atomic I adsorbed on Ni-terminated δ-Ni2Si(100) (axes b < a < c)
functional: r2SCAN+rVV10//rev-vdW-DF2
remark: the same calculation in rev-vdW-DF2 missed its lab check
adsorption energy E_ads (negative = bound): -3.24 eV
formation energy (reference species: HI(g), H2(g)): -2.14 eV

atomic Si adlayer on Al-terminated θ-CuAl2(001), 1.46 nm² cell
functional: rev-vdW-DF2
work function of the adsorbate-covered surface at 0.7 per nm²: 4.21 eV
mean Bader charge per adsorbate at 0.7 per nm²: -1.31 e
work function of the adsorbate-covered surface at 2.7 per nm²: 4.58 eV
mean Bader charge per adsorbate at 2.7 per nm²: -1.23 e
work function of the adsorbate-covered surface at 5.5 per nm²: 4.85 eV
mean Bader charge per adsorbate at 5.5 per nm²: -1.16 e

Ni(dmap)2 adsorbed on Ni/Si-terminated NiSi(111) precovered with 2.6 Si per nm², 1.54 nm² cell, dmap: 1-dimethylamino-2-propoxide
functional: rev-vdW-DF2
net adsorbate charge (Bader partitioning of the electron density): -0.10 e
work function change upon adsorption, ΔΦ: -1.43 eV
maximum harmonic vibrational wavenumber of the adsorbate: 3073 cm^-1

reversible dissociation of C7H5NO4(aq) to C7H4NO4⁻(aq) and H⁺(aq), ligand, in any protonation state: dipicolinate
functional: r2SCAN-D4/SMD//B3LYP-D4 with 12 explicit outer waters
remark: the method's mean absolute error on like measurements is 2.0 log units
pK_a at 25 °C: -0.6

methylated a-SiO2 (SiOCH model) with 2.8 Si-CH3 and 1.4 OH per nm², reaction [C5H8O2]H* + RuO4 → [C5H8O2]ORuO2(OH)* at a full inhibitor layer of pivalic acid (bound by tBuCOOH + OH* → C5H9O2* + H2O; 0.7 per nm²), 1.45 nm² cell
functional: optB88-vdW//r2SCAN+rVV10
remark: not checked against measurements; one patch of a glass that a learned potential made; the slab may have a lower form
E_TS relative to the separated reactants: 0.56 eV
surface reaction barrier starting from the adsorbed state: 1.27 eV
adsorbed-product state energy with respect to the isolated reactants: -1.16 eV

amorphous In-Ga-Zn oxide (In:Ga:Zn = 5:1:6), Zn atom (bonded to 5 O; to 4 O without the defect; 3.94 Å from the defect) at interstitial H (charge -1; as a hydroxyl; nearest metals Zn at 2.4 Å, Zn at 2.5 Å, In at 2.5 Å, Zn at 2.5 Å and In at 2.9 Å)
functional: DFT (r2SCAN)
remark: not checked against measurements; a learned potential made the glass; metals trap two of the electrons, and in HSE06 such forms are almost never as stable as charge +1; includes a lasting rearrangement of the glass; without the cell's charged background, about 0.2 eV higher per unit of positive charge; with the core hole its sign may differ
initial-state chemical shift of the Zn 1s binding energy from its mean in the defect-free film: -0.10 eV
initial-state Zn 1s core-level binding energy shift relative to the same atom in the defect-free structure: -0.33 eV

AlH2Br* → AlHBr* + H* on the Al-terminated Al3Ta(110) surface
functional: r2SCAN+rVV10//rev-vdW-DF2
remark: the same calculation in rev-vdW-DF2 missed its lab check; the top lies below the separated reactants or products
reaction barrier measured from the adsorbed reactant: 0.60 eV
apparent activation barrier, referenced to the gas-phase reactant: -1.85 eV

AlN(0001), with NH2 on three in four of the top Al atoms and NH3 on the rest, reaction N-H* + Ru(EtCp)(dmpd) → N-Ru(dmpd)* + EtCpH (Ru(EtCp)(dmpd) = (2,4-dimethylpentadienyl)(ethylcyclopentadienyl)ruthenium), 1.00 nm² cell
functional: ωB97M-V//r2SCAN+rVV10
remark: r2SCAN+rVV10 missed its lab check on barriers; crowded by its periodic images; the polar slab has an unscreened field
surface reaction barrier starting from the adsorbed state: 3.64 eV
E_TS relative to the separated reactants: 2.71 eV

decomposition of surface-bound SiF2CH3 to surface-bound SiFCH3 and fluorine adatom on W(110)
functional: optB88-vdW//rev-vdW-DF2
remark: the same calculation in rev-vdW-DF2 missed its lab check
reaction barrier measured from the adsorbed reactant: 0.56 eV

free-standing (-111) slab of monoclinic (P21/c) Hf0.5Zr0.5O2 with 6 cation layers, Hf and Zr in alternate planes, bare, doped with 1 Si for Hf per 44 Å² cell, dopants in the second cation layer
functional: one-shot HSE06 on r2SCAN+rVV10 orbitals and geometries
remark: not checked against measurements
energy to dissolve Si, consuming low cristobalite and producing monoclinic HfO2: 2.225 eV per Si

hydrolytic Si–O bond scission by water alone in aqueous Si(OH)3-OTi(OH)3 (a molecular model of titanium silicate), 3 further explicit waters, in pure water, associative path
functional: LC-ωPBE-D3(BJ)/SMD//B3LYP-D4
remark: this method missed its lab check; in ωB97M-V/SMD it lies below a neighboring minimum, so is no barrier from that side; includes the metal's uptake of water; the metal may hold too few waters; forms with a further bridge, which can be much lower, were left out
ΔG_TS1 referenced to the separate reactants (Si–O bond making and H transfer, T = 25 °C): 58.5 kJ mol⁻¹
ΔG of TS2 vs. separated reactants (Si–O cleavage, 25 °C): 68.1 kJ mol⁻¹

clean molybdenum (110) surface, MoCl5 adsorbed on a full inhibitor layer of N,N-dimethylaniline (bound by PhNMe2 → C8H10N* + ½ H2; 2.0 per nm²), 1.54 nm² cell
functional: r2SCAN+rVV10
remark: not checked against measurements
molecular adsorption energy (negative if bound): -3.25 eV

the gas-phase dissociative electron attachment e⁻ + TiMeF2 → TiF2⁻ + CH3
functional: PBE0-D3(BJ)//ωB97X-D3(BJ)
remark: not checked against measurements
thermodynamic energy threshold E_thr at 0 K: 1.87 eV

Ca-substituted polar orthorhombic HfO2 with Ca on 3.12% of cation sites and 1.56% of the O sites vacant to compensate it, (001) film at -1% biaxial strain, one quasi-random Hf31CaO63 cell, uniform polarization reversal with oxygen crossing the cation planes, through Pbcm
functional: HSE06 on r2SCAN+rVV10 geometries
calculated VBM–CBM gap (at the transition state): 4.83 eV

gas-phase reaction SiCl2F2 → SiClF2 + Cl
functional: a collision-limit estimate on CCSD(T)//PBE0-D3(BJ) with Lindemann falloff
remark: not checked against measurements
log k upper limit (base 10, k in s⁻¹) at 300 °C and 100 Pa N2: -26.9

CsCl-type LuHg, r2SCAN structure
functional: r2SCAN+SOC + Boltzmann transport with a constant mean free path
remark: not checked against measurements
relative resistivity change in a transverse magnetic field (orbital effect, averaged over three axes, B times mean free path of 100 T nm): 0.65 %
relative resistivity change in a transverse magnetic field (orbital effect, averaged over three axes, B times mean free path of 1000 T nm): 22 %
longitudinal orbital MR ratio [ρ(B) − ρ(0)]/ρ(0) at Bℓ = 100 T nm, three-axis mean: 0.15 %
longitudinal orbital MR ratio [ρ(B) − ρ(0)]/ρ(0) at Bℓ = 1000 T nm, three-axis mean: 3.7 %